formula  system  functional  remark  result
reaction of Ru(CH3)* with H* forming Ru* and CH4* on Ru(0001)  -  harmonic transition-state theory on r2SCAN+rVV10//rev-vdW-DF2  the same calculation in rev-vdW-DF2 missed its lab check on barriers; only an estimate, as no saddle converged  lg(kf/s⁻¹) at 200 °C, site-normalised, unit coverages 3.2; lg(kf/s⁻¹) at 300 °C, site-normalised, unit coverages 4.9; lg(kf/s⁻¹) at 400 °C, site-normalised, unit coverages 6.1; log10 of the reverse reaction rate per site in s⁻¹ at unit coverages and 300 °C 8.8
decomposition of surface-bound CH3CH2C to surface-bound CH3CHC and hydrogen adatom on Mo(321)  -  harmonic transition-state theory on rev-vdW-DF2  this method missed its lab check on barriers  log₁₀ of the forward rate constant kf (s⁻¹) at 200 °C 11.4; log₁₀ of the forward rate constant kf (s⁻¹) at 300 °C 11.7; log₁₀ of the forward rate constant kf (s⁻¹) at 400 °C 11.9; log10 of the reverse reaction rate per site in s⁻¹ at unit coverages and 300 °C 6.0
elementary step BF(ads) + H(ads) → HF(ads) + B(ads) on Rh(211)  -  harmonic transition-state theory on rev-vdW-DF2  this method missed its lab check on barriers  lg(kf/s⁻¹) at 200 °C, site-normalised, unit coverages -7.0; lg(kf/s⁻¹) at 300 °C, site-normalised, unit coverages -3.5; lg(kf/s⁻¹) at 400 °C, site-normalised, unit coverages -1.0; log10 of the reverse reaction rate per site in s⁻¹ at unit coverages and 300 °C 8.7
decomposition of surface-bound CCHO to surface-bound CCO and hydrogen adatom on Ir(211)  -  harmonic transition-state theory on optB88-vdW//rev-vdW-DF2  the same calculation in rev-vdW-DF2 missed its lab check on barriers  log₁₀ of the forward rate constant kf (s⁻¹) at 200 °C 7.2; log₁₀ of the forward rate constant kf (s⁻¹) at 300 °C 8.4; log₁₀ of the forward rate constant kf (s⁻¹) at 400 °C 9.3; log10 of the reverse reaction rate per site in s⁻¹ at unit coverages and 300 °C 5.4
surface reaction Ti(HBr)NBr3_ads → TiNBr3_ads + HBr_ads at the N/Ti-terminated (100) surface of TiN  -  harmonic transition-state theory on rev-vdW-DF2  this method missed its lab check on barriers; freeing the products takes more than this barrier; only an estimate, as no saddle converged; a reactant or product has no intact minimum  log₁₀ of the forward rate constant kf (s⁻¹) at 200 °C 10.6; log₁₀ of the forward rate constant kf (s⁻¹) at 300 °C 10.9; log₁₀ of the forward rate constant kf (s⁻¹) at 400 °C 11.1
reaction AlH(iPr-amd)* → Al(iPr-amd)* + H* on Al/Ni-terminated NiAl(110)  iPr-amd: N,N'-diisopropylacetamidinate  harmonic transition-state theory on r2SCAN+rVV10//rev-vdW-DF2  the same calculation in rev-vdW-DF2 missed its lab check on barriers  log₁₀ of the forward rate constant kf (s⁻¹) at 200 °C 12.2; log₁₀ of the forward rate constant kf (s⁻¹) at 300 °C 12.4; log₁₀ of the forward rate constant kf (s⁻¹) at 400 °C 12.5; log10 of the reverse reaction rate per site in s⁻¹ at unit coverages and 300 °C 11.1
surface reaction TiCl4* + AlH2* → AlH2Cl* + TiCl3* on the Al-terminated γ-TiAl(110) surface  -  harmonic transition-state theory on optB88-vdW//rev-vdW-DF2  the same calculation in rev-vdW-DF2 missed its lab check on barriers  lg(kf/s⁻¹) at 200 °C, site-normalised, unit coverages 8.7; lg(kf/s⁻¹) at 300 °C, site-normalised, unit coverages 9.4; lg(kf/s⁻¹) at 400 °C, site-normalised, unit coverages 9.9
the reaction SiH3CH3* → SiH2CH3* + H* on Si-terminated ZrSi2(021) (axes c < a < b)  -  harmonic transition-state theory on RPBE//rev-vdW-DF2  DFT didn't follow the whole path; the reactant is unbound in this method, so this means little  log₁₀ of the forward rate constant kf (s⁻¹) at 200 °C 9.2; log₁₀ of the forward rate constant kf (s⁻¹) at 300 °C 9.7; log₁₀ of the forward rate constant kf (s⁻¹) at 400 °C 10.1